First-principles data

1. wurtzite ZnSe(10-10) surface, 3.5 Å thick film: HSE06@PBE electron affinity 3.1 eV [measured: ZnSe (F-43m): electron affinity 4.09 eV (approximate value)]
2. Mg2InGa3O8 in R-3m, #166: PBEsol mean electron effective mass 0.27 electron masses
3. CoPtCu(11-20) surface in P3m1, #156, 4.0 Å thick film: PBEsol density of states within about 0.2 eV of the Fermi level 1.311 states/eV per atom, spin polarisation near the Fermi level -62.87 %, largest spin moment on one atom 1.966 μB
4. HfSe2(001) surface in P2_1/c, #14, 12.9 Å thick film: PBE ionization potential 5.3 eV
5. MoAl5 in R-3c, #167, neutral Mo_Al center (next to 10 Al and 2 Mo), Al-rich environment, 48 atoms per supercell: LDA (remark: doubtful: it includes the strain energy of another functional's geometry) formation energy 2.2 eV
6. RbFeCl3 in P63/mmc, (10-10) surface, 12.2 Å film: r2SCAN+rVV10 surface energy 0.2 J/m²
7. Al2AsSb in Cm, #8: PET-OMat-S (machine-learned potential) volume 21 Å³ per atom
8. Pd2LiBi in P4/mmm, #123: PBEsol (remark: without LO-TO splitting) highest zone-center phonon frequency 379 cm⁻¹
9. Cd3Zn3S5Se in P3m1, neutral Zn vacancy (next to 3 S and 1 Se), 36-atom cell, from the pure elements: PBEsol formation energy 3.8 eV
10. SnSi3Ge4 in P3m1, #156, Al_Sn center, 1-in-4 replacement: LDA substitution energy -0.3 eV
11. NbMoB4 in Pmmm, neutral Nb-on-Mo antisite, 24-atom cell: PBEsol mean outward shift of the defect site's first shell of neighbours 0.007 Å, largest shift of a host atom 0.008 Å
12. Fe2TeO6 in P42/mnm: HSEsol net magnetic moment 0.2 μB per atom